{"compound": "HI adsorbed on Mo(110) precovered with 3.6 PF3 per nm²", "system": "1.12 nm² cell", "method": "rev-vdW-DF2", "remark": "this method missed its lab check on clean surfaces", "energy of adsorption (negative = exothermic) [eV]": -1.05}
{"compound": "one Zn atom adsorbed on the bare (0001) surface of α-Al2O3", "method": "HSE06//r2SCAN+rVV10", "remark": "the same calculation in r2SCAN+rVV10 missed its lab check on barriers", "adatom migration barrier for hopping in the most favourable direction [eV]": 0.089}
{"compound": "0.25 ML O(fcc)/Pt(111)-(2×2)", "system": "surface O atom (bonded to 3 Pt, and to Si of the adsorbate; 0.2 Å above the adsorbate-free surface's top heavy atom) beside reacted SiMe3Cl (split into C3H9Si (on O) and Cl (on Pt)), surface concentration Γ = 0.94 nm⁻²", "method": "r2SCAN on r2SCAN+rVV10 geometries", "remark": "other products may be lower", "Bader effective charge of oxygen in the ground state [e]": -1.18, "O Bader charge (core-hole state, incl. hole charge) [e]": -0.83}
{"compound": "gas-phase dissociation MnCp(CO)(N2)⁺ → MnCp(N2) + CO⁺", "method": "ωB97M-V//ωB97X-D3(BJ)", "remark": "not checked against measurements; a ground state's spin is unsure", "fragmentation energy at 0 K [eV]": 9.13}
{"compound": "β-Si3N4(0001) slab capped with 6.0 NH2/nm² and 6.0 NH/nm²", "system": "etch step (*N)SiF3 + H(g) → *N• + SiHF3(g) (H• breaking the last Si-N back bond, from the Si side; once the site has reacted with 2 HF), computational cell spanning 1.50 nm² in the surface plane", "method": "r2SCAN+rVV10", "remark": "the saddle covers only a later part of the step", "outward dipole moment of the cell at the TS relative to the unreacted surface [e Å]": -0.13}
{"compound": "zinc-blende SiGe", "space_group": "F-43m", "system": "B on Ge's site next to P on Ge's site, an ordered alloy, charge 0, Cs symmetry", "method": "HSE06 at r2SCAN's lattice", "B–Si separation averaged over 4 neighbours of the defect's boron atom (64-site supercell, single-k-point sampling) [Å]": 2.101, "P–Si separation averaged over 4 neighbours of the defect's phosphorus atom (64-site supercell, single-k-point sampling) [Å]": 2.381}
{"compound": "NiSi", "space_group": "Pnma", "system": "oxygen at an interstitial site, alternative low-energy O site with 3 Si neighbours, off-lattice Ni relaxation, 1.17 Å from the closest ideal Ni position", "method": "r²SCAN", "O Bader charge [e]": -1.72, "Bader atomic volume of oxygen [Å³]": 10.9}
{"compound": "Ru(C6H6)(chd) adsorbed on Al-terminated RuAl(100) precovered with 14.9 Al per nm²", "system": "1.61 nm² cell, chd: 1,3-cyclohexadiene", "method": "rev-vdW-DF2", "remark": "this method missed its lab check on clean surfaces; the layer is metastable", "energy of adsorption (negative = exothermic) [eV]": -0.83, "adsorption energy penalty vs. the clean surface (positive = weaker binding) [eV]": -0.19}